Calculated properties

LDA gives substitutional S on the P site (SP) (site 1 of 3) in tetragonal In8P3Sb5 (No. 99) (1 in 6) a density of electronic states g(E) within roughly 0.4 eV on either side of the Fermi level of 0.405 states/eV per atom.
PBEsol predicts that a neutral Fe monovacancy (VFe) (site 2 of 4) in tetragonal Fe13Ir3 (No. 123) (32-atom cell) has a density of electronic states g(E) within roughly 0.4 eV on either side of the Fermi level of 0.911 states/eV per atom, a spin polarization near the Fermi level of 2.71 %, a net magnetic moment of the simulation cell (spin only) of 67.57 Bohr magnetons and a maximum site-projected spin moment of 2.679 Bohr magnetons.
PBEsol gives substitutional Sb on the P site (SbP) (site 3 of 4) in monoclinic Au3SnP7 (No. 11) (1 in 28) a density of electronic states g(E) within roughly 0.4 eV on either side of the Fermi level of 0.086 states/eV per atom.
vdW-DF3-opt2 predicts that tetragonal BaLaCuO4 (No. 107) has a density of electronic states g(E) within roughly 0.4 eV on either side of the Fermi level of 0.270 states/eV per atom.
vdW-DF2 predicts that tetragonal PrCoGe (No. 129) has a density of electronic states g(E) within roughly 0.4 eV on either side of the Fermi level of 1.722 states/eV per atom, a spin polarization near the Fermi level of 50.40 % and a maximum site-projected spin moment of 2.028 Bohr magnetons.
OFR2 gives cubic Ba2HfMoO6 (No. 225) a density of electronic states g(E) within roughly 0.4 eV on either side of the Fermi level of 0.460 states/eV per atom, a spin polarization near the Fermi level of 18.57 % and a maximum site-projected spin moment of 0.358 Bohr magnetons.
r2SCAN+SOC gives a neutral Ar interstitial (Ar_i) in orthorhombic Y5Ru2Au (No. 69) (32-atom cell) a density of electronic states g(E) within roughly 0.4 eV on either side of the Fermi level of 0.703 states/eV per atom.
LDA predicts that triclinic Co14Al23Ge (No. 1) has a density of electronic states g(E) within roughly 0.4 eV on either side of the Fermi level of 0.567 states/eV per atom.
PBEsol gives a neutral Mg monovacancy (VMg) (site 1 of 3) in orthorhombic Mg5Pt6Al (No. 71) (24-atom cell) a density of electronic states g(E) within roughly 0.4 eV on either side of the Fermi level of 0.239 states/eV per atom.
HSE06 gives neutral P on the Rh site (PRh) in skutterudite rhodium triphosphide (32-atom cell) a density of electronic states g(E) within roughly 0.4 eV on either side of the Fermi level of 0.092 states/eV per atom.
mBEEF gives substitutional Hf on the Pd site (HfPd) in B2 PdCu (1 in 16) (remark: doubtful: the average over energy may be far from the value at the Fermi level itself, and can even change the other way) a density of electronic states g(E) within roughly 0.4 eV on either side of the Fermi level of 0.424 states/eV per atom.
r2SCAN+rVV10 gives substitutional P on the C site (PC) (site 1 of 2) in rhombohedral Ti5C4O (No. 166) (1 in 16) a density of electronic states g(E) within roughly 0.4 eV on either side of the Fermi level of 0.339 states/eV per atom.